DFT results

1. Hf₂Zr₇N₁₀ (space group R-3m), (0001) face: r²SCAN work function 5.75 eV
2. V2W (space group I4/mmm), (116) surface: r²SCAN work function 4.03 eV
3. RuIr₂Ga₄Sn (space group P-4n2), (001) face: r²SCAN work function 4.62 eV
4. ScTe₂ (space group P-3m1), (0001) face: r²SCAN+D4 work function 5.98 eV
5. W₄Co₂InSn (space group Cmcm), (010) face: r²SCAN work function 4.58 eV
6. Ti₃BN (space group P2₁/m), (001) face: r²SCAN work function 3.42 eV
7. Ta₂ReZn (space group Fm-3m), (311) face: PBEsol work function 4.56 eV
8. Hf9Ta7N24 (space group R-3), (0001) surface: r²SCAN work function 5.62 eV
9. La₂NiGa₂ (space group Cmcm), (110) face, nonmagnetic calculation: r²SCAN work function 2.77 eV
10. VN (space group P63/mmc), (20-23) surface: r²SCAN work function 3.96 eV; vs experimental value: VN (Fm-3m): work function = 2.75 eV (thermionic emission)
11. molybdenum tetraboride (MoB₄) (space group P-3m1), (01-11) face: r²SCAN+rVV10 work function 5.42 eV
12. L12 scandium trialuminide, (221) face: r²SCAN work function 4.04 eV
13. Li₉RhPt₆Al₂₀ (space group C2/m), (100) face: r²SCAN+rVV10 work function 3.57 eV
14. Hf6Ta19C21N6 (space group P-31m), (0001) surface: r²SCAN work function 3.88 eV
15. TiPt5Si (space group I4/mmm), (116) surface: r²SCAN work function 5.22 eV
16. KPt₅ (space group P6/mmm), (30-31) face: r²SCAN work function 4.48 eV
17. Ti2WAl (space group Fm-3m), (310) surface: r²SCAN work function 3.79 eV
18. Ho2InGe2 (space group P4/mbm), (110) surface: r²SCAN work function 3.58 eV
19. Y₄Mg₃Si₂ (space group P2/m), (012) face: r²SCAN work function 3.45 eV
20. gold dioxide (AuO₂) (space group Pnma), (201) face: r²SCAN+rVV10 work function 6.04 eV
21. lanthanum disilicide (LaSi₂) (space group P6/mmm), (10-11) face: r²SCAN+rVV10 work function 3.88 eV
22. Hf2Sb (space group I4/mmm), (112) surface: r²SCAN work function 3.94 eV
23. ScZr₂N₃ (space group P6₃mc), (10-10) face: r²SCAN work function 2.97 eV
24. Pd₄Si (space group Cmmm), (110) face: r²SCAN work function 4.57 eV